Computed values

1. Ba2CaB2Se4S2 in P-1: GGA-PBEsol atomic volume 25.3 Å³/atom
2. HgGe2Sn2Te5 in Imm2: LDA atomic volume 27.6 Å³/atom
3. K2AgSbO4 in I-4, biaxially strained by -2% in the (001) plane: r²SCAN atomic volume 18.1 Å³/atom
4. RbKLi2Se2 in P4mm: LDA atomic volume 23.5 Å³/atom